Compound  Symmetry  Case  Functional  Result
MgTaNi2  P4/mmm  -  optB86b-vdW  density of states within about 0.2 eV of the Fermi energy 0.572 states/eV per atom; ⟨v_F⟩ 3.843 10⁵ m/s
TaNiGa  P6̄2m  on the lattice of ZrNiGa  DFT (PBEsol)  density of states within about 0.2 eV of the Fermi energy 0.931 states/eV per atom
CaLa3Te4  Cmmm  -  r2SCAN meta-GGA  density of states within about 0.2 eV of the Fermi energy 0.571 states/eV per atom
RePd6Au2  C2/m  -  TPSS  density of states within about 0.2 eV of the Fermi energy 1.157 states/eV per atom
ZrN  P6̄2m  on the lattice of ZrO  SCAN  density of states within about 0.2 eV of the Fermi energy 0.481 states/eV per atom
CoIr₃  Pm3̄m  +2.4% biaxial strain in the (001) plane, other dimensions held  r2SCAN+rVV10  density of states within about 0.2 eV of the Fermi energy 1.485 states/eV per atom; ⟨v_F⟩ 3.858 10⁵ m/s; energy relative to the unstrained structure 36.09 meV atom⁻¹; average in-plane normal stress (+ tensile, − compressive) 17.20 GPa
Nb₅Ni₂  I4/mmm  on the lattice of Nb5Pd2  WC  density of states within about 0.2 eV of the Fermi energy 1.125 states/eV per atom
TiRu₃  I4/mmm  -  TM  density of states within about 0.2 eV of the Fermi energy 1.239 states/eV per atom; ⟨v_F⟩ 3.319 10⁵ m/s
CoNi4Cu3  Cmm2  -  MVS  density of states within about 0.2 eV of the Fermi energy 1.083 states/eV per atom; spin polarization ratio near the Fermi energy -74.53 %; maximum local spin moment 1.959 μ_B
MnNiSi  P63/mmc  at 6 GPa  DFT (PBEsol)  density of states within about 0.2 eV of the Fermi energy 0.656 states/eV per atom; spin polarization ratio near the Fermi energy -13.60 %; maximum local spin moment 2.146 μ_B; magnetocrystalline anisotropy energy (MAE, easy axis positive) 0.006 meV atom⁻¹; MAE density (easy axis if positive) 0.092 MJ/m³; orbital moment of the most magnetic element 0.013 μ_B
Pd₂NiSn₄  R3̄m  +1.5% uniaxial strain along [1-100]  DFT (PBEsol)  density of states within about 0.2 eV of the Fermi energy 0.371 states/eV per atom; energy relative to the unstrained structure 1.101 meV atom⁻¹; uniaxial stress σ (positive in tension) 1.165 GPa
HfTi₂Cr₂N₅  R3m  -1.2% biaxial strain in the (10-10) plane  DFT (PBEsol)  density of states within about 0.2 eV of the Fermi energy 0.358 states/eV per atom; spin polarization ratio near the Fermi energy -13.98 %; maximum local spin moment 1.905 μ_B; energy relative to the unstrained structure 4.559 meV atom⁻¹; average in-plane normal stress (+ tensile, − compressive) -6.567 GPa
YGa₃  Pm3̄m  -3% biaxial strain in the (001) plane, other dimensions held  DFT (PBEsol)  density of states within about 0.2 eV of the Fermi energy 0.403 states/eV per atom; energy relative to the unstrained structure 23.18 meV atom⁻¹; average in-plane normal stress (+ tensile, − compressive) -6.727 GPa
Hf4Mo3  C2/m  -  r2SCAN-L  density of states within about 0.2 eV of the Fermi energy 1.142 states/eV per atom
La₂AgAuSn₄  Amm2  on the lattice of La2AgAuGa4  SG4  density of states within about 0.2 eV of the Fermi energy 0.452 states/eV per atom
A15 V3Au  Pm-3n  +2% uniaxial strain along [110]  HSE06 hybrid DFT  density of states within about 0.2 eV of the Fermi energy 0.609 states/eV per atom